Computed values

tetragonal MoVN (space group P4/nmm), on the lattice of NbMoN
functional: r2SCAN+SOC
density of states within about 0.2 eV of the Fermi level: 0.632 states/eV per atom

rhombohedral Y$_2$TeSe (space group R3m), +1.5% uniaxial strain along [11-20], other dimensions held
functional: BEEF-vdW
density of states within about 0.2 eV of the Fermi level: 0.218 states/eV per atom
energy relative to the unstrained cell: 1.878 meV/atom
uniaxial stress, positive in tension: 1.511 GPa

tetragonal Al$_2$ScSi (space group I-4m2)
functional: HSE06
density of states within about 0.2 eV of the Fermi level: 0.274 states/eV per atom
mean Fermi velocity: 7.782 10⁵ m/s

monoclinic Ga$_3$CoY$_2$ (space group Cm)
functional: HSE06
density of states within about 0.2 eV of the Fermi level: 0.511 states/eV per atom

SrCa3Ge4 (space group Cm), +2% uniaxial strain along [100]
functional: HSE12s
density of states within about 0.2 eV of the Fermi level: 0.322 states/eV per atom
energy relative to the unstrained cell: 2.325 meV/atom
uniaxial stress, positive in tension: 1.505 GPa

tetragonal FeV$_4$ (space group I4/m), at 6 GPa
functional: PBEsol
density of states within about 0.2 eV of the Fermi level: 0.783 states/eV per atom

Zr2Si (space group I4/mcm), +0.8% biaxial strain in the (001) plane
functional: HSE06
density of states within about 0.2 eV of the Fermi level: 0.382 states/eV per atom
energy relative to the unstrained cell: 2.034 meV/atom
mean in-plane stress, positive in tension: 2.022 GPa

rhombohedral Nb$_3$TiTa$_2$ (space group R-3m), on the lattice of Ta2Nb3V
functional: LAK
density of states within about 0.2 eV of the Fermi level: 1.194 states/eV per atom

cubic PbAlPt (space group F-43m)
functional: PBEsol
density of states within about 0.2 eV of the Fermi level: 0.323 states/eV per atom
mean Fermi velocity: 9.874 10⁵ m/s
shear modulus (Hill average): 23.64 GPa
Young's modulus (Hill average): 66.02 GPa
elastic constant C11: 146.0 GPa
elastic constant C12: 86.27 GPa

orthorhombic Al$_4$NiRhRu$_2$ (space group Pmm2), -2% uniaxial strain along [100]
functional: PBEsol
remark: doubtful: the average over energy may be far from the value at the Fermi level itself, and can even change the other way
density of states within about 0.2 eV of the Fermi level: 0.254 states/eV per atom

trigonal MoV$_5$ (space group P-3m1), -1.2% biaxial strain in the (0001) plane
functional: HISS
remark: doubtful: it relaxed to a cell whose proportions differ from the given one's by over 8%
density of states within about 0.2 eV of the Fermi level: 0.869 states/eV per atom
energy relative to the unstrained cell: 3.001 meV/atom
mean in-plane stress, positive in tension: -3.089 GPa

tetragonal Fe$_8$Mo (space group I4/mmm), on the lattice of MoCr8
functional: r2SCAN
remark: doubtful
density of states within about 0.2 eV of the Fermi level: 0.701 states/eV per atom
spin polarisation near the Fermi level: -1.85 %
largest spin moment on one atom: 2.650 μB